First-principles data

Q: What does r²SCAN+rVV10 give for a single Ru adatom on the Mo(110) surface alloy with 25 at.% Zr in the outermost layer (remark: the added element's arrangement is assumed)?
A: The shortest distance to an Mo atom at the most stable adsorption site is 2.41 Å, the height h at the preferred adsorption site, above the top atom of the clean surface is 1.47 Å, the Bader charge at the lowest-energy site is -0.79 e and the unsigned Hirshfeld spin moment of the adatom in its ground-state adsorption site is 0.00 μB.